At the PBEsol level, the O(i)–v(Si) complex in yttrium monosilicide [Cmcm] (remark: not checked against measurements) shows a formation energy relative to that of O's most stable site (extreme Y-rich limit, where a native defect costs no energy) of 0.00 eV, a formation energy relative to that of O's most stable site (extreme Si-rich limit, where a native defect costs no energy) of 2.70 eV and a formation energy relative to that of O's most stable site (chemical potentials midway between their two extremes) of 0.91 eV.
At the PBEsol level, interstitial O next to a vacancy of Al in Al5Mo [R-3c] (vacancy on the 18e Al site) (remark: not checked against measurements) shows a formation energy relative to that of O's most stable site (extreme Al-rich limit, where a native defect costs no energy) of 0.84 eV, a formation energy relative to that of O's most stable site (extreme Mo-rich limit, where a native defect costs no energy) of 0.33 eV and a formation energy relative to that of O's most stable site (chemical potentials midway between their two extremes) of 0.59 eV.
At the RPBE level, the O(i)–v(Sc) complex in scandium trialuminide [Pm-3m] (remark: not checked against measurements) shows a formation energy relative to that of O's most stable site (extreme Al-rich limit, where a native defect costs no energy) of 0.00 eV, a formation energy relative to that of O's most stable site (extreme Sc-rich limit, where a native defect costs no energy) of 2.00 eV and a formation energy relative to that of O's most stable site (chemical potentials midway between their two extremes) of 0.89 eV.
According to r2SCAN, interstitial O next to a vacancy of Zr in Al3Zr [I4/mmm] (D023 structure) (remark: not checked against measurements) has a formation energy relative to that of O's most stable site (extreme Al-rich limit, where a native defect costs no energy) of 0.00 eV, a formation energy relative to that of O's most stable site (extreme Zr-rich limit, where a native defect costs no energy) of 2.03 eV and a formation energy relative to that of O's most stable site (chemical potentials midway between their two extremes) of 0.62 eV.